In4Se3S in Pmn21 was studied in r2SCAN+SOC, where its band gap E_g including spin-orbit coupling (r2SCAN) equals 1.02 eV.
Cs2Hg2Te2S in C2/m was studied in r2SCAN+SOC, where its band gap E_g including spin-orbit coupling (r2SCAN) equals 0.67 eV.
Na2TiSb2Se6 in C2/m was studied in r2SCAN+SOC, where its band gap E_g including spin-orbit coupling (r2SCAN) equals 0.46 eV.
BaPbI4 in C2/m was studied in r2SCAN+SOC, where its band gap E_g including spin-orbit coupling (r2SCAN) equals 2.41 eV.
Cd2GeBr6 in P-31m was studied in r2SCAN+SOC, where its band gap E_g including spin-orbit coupling (r2SCAN) equals 2.78 eV.
Within r2SCAN+SOC, CaIrF5 in C2/c is found to have a band gap E_g including spin-orbit coupling (r2SCAN) of 1.41 eV.
AuGaO2 in R-3m was studied in r2SCAN+SOC, where its band gap E_g including spin-orbit coupling (r2SCAN) equals 0.19 eV.
Tl4Si5O12 in C2/c was studied in r2SCAN+SOC, where its band gap E_g including spin-orbit coupling (r2SCAN) equals 3.44 eV.